First-principles data

Within r2SCAN meta-GGA, a neutral Ga-on-P antisite in Ga4N2PSb (Pmm2) (32-atom cell) is found to have an average nearest-neighbor outward relaxation at the defect site of -0.003 Å and a largest host-atom relaxation distance of 0.104 Å.
The (11-20) facet of Bi2Sb2Te3 (R-3m, #166) (film 6.6 angstroms in thickness) was studied in DFT (PBEsol), where its specific surface energy equals 0.4 J/m^2.
Ta_{V} (site 4 of 4) in Mo3V8Hf (P3m1, #156) (substituted fraction x = 1/24) was studied in r2SCAN+rVV10, where its electronic density of states near the Fermi level (within about 0.4 eV) equals 0.733 states/eV per atom.
Within PBEsol+U, beta2-UNa2F6 is found to have a largest local magnetic moment (spin contribution) of 1.677 μB.
V6RuCo (Pm-3) was studied in HSE06 hybrid DFT, where its electronic density of states near the Fermi level (within about 0.4 eV) equals 0.518 states/eV per atom.
The (001) facet of AlCoNb (Pnma, #62) (film 10.9 angstroms in thickness) was studied in DFT (PBEsol), where its electronic density of states near the Fermi level (within about 0.2 eV) equals 0.771 states/eV per atom.
A neutral Si vacancy in La2Ni2GeSi (P-6m2) (24-atom cell, from the pure elements) was studied in HSE06 hybrid DFT (remark: doubtful: it includes the strain energy of another functional's geometry), where its formation enthalpy equals 2.4 eV.
Within DFT (PBEsol), the (101) facet of Rh2FeTi3 (P4/mmm, #123) (film 11.2 angstroms in thickness) is found to have an E_vac − EF of 3.7 eV.
Within HSE06 hybrid DFT, Ti3Se (Cmcm, #63) is found to have an electronic density of states near the Fermi level (within about 0.2 eV) of 0.398 states/eV per atom.
Rh_{In} in InPd (Pm-3m, #221) (6.25% Rh substitution) was studied in HSE06 hybrid DFT, where its electronic density of states near the Fermi level (within about 0.4 eV) equals 0.265 states/eV per atom.
Within DFT (PBEsol), neutral V_{Pd} (site 2 of 5) in Pd12Zr3Mg (P4/mmm, #123) (32-atom cell, μi = μi(pure element)) is found to have a formation enthalpy of 2.4 eV.
Mn_{Ni} in InNiZrSe3 (Cmcm, #63) (substituted fraction x = 1/6) was studied in r2SCAN meta-GGA (remark: doubtful: the cells may differ in a second way, such as a distortion that only some of them made, so their differences needn't come from the stated change), where its lattice constant a equals 3.788 Å, its b equals 14.44 Å, its lattice parameter c equals 10.19 Å and its atomic volume change ΔΩ/Ω0 equals 4.133 %.
Within HSE06 hybrid DFT, YHfIr2 (P4/mmm) is found to have a computed Eg of 0.0 eV.
Within TM, the (110) surface of Au2Ag8In (C2/m) (7.9 Å film) (remark: doubtful: it includes the strain energy of another functional's geometry) is found to have a specific surface energy of 1.4 J/m^2.
Within r2SCAN meta-GGA, Pt_{Nb} in B1 niobium(IV) carbide (substituted fraction x = 1/27) is found to have an electronic density of states near the Fermi level (within about 0.4 eV) of 0.385 states/eV per atom.
Within HSE06 hybrid DFT, a neutral V vacancy (next to 4 Pd and 10 V) in V7Pd (I4/mmm) (32-atom cell, V-rich) (remark: doubtful: it includes the strain energy of another functional's geometry) is found to have a formation enthalpy of 2.6 eV.